Simulation summary

A C atom (in C4H10AlO4; bonded to 2 H, O and Al) of the adsorbed product of the step O-AlMe(OiPr)* + O3 → O-Al(OiPr)(CH2-OOOH)* (earlier: AlMe2(OiPr) monomer binds at O-H and loses Me as CH4) on silanol-terminated SiO2 (α-cristobalite, (101) face) with 4.9 single ≡Si–OH sites per nm² (adsorbed at a surface density of 0.61 × 10¹⁴ per cm²) was studied in PBEsol ΔSCF on r2SCAN+rVV10 geometries (remark: its lab check passed, but had no case like this; the product may have lower forms), where its C 1s XPS peak position on a binding-energy scale zeroed at the adsorbate-free surface's vacuum level and calibrated with one measured line equals 291.09 eV.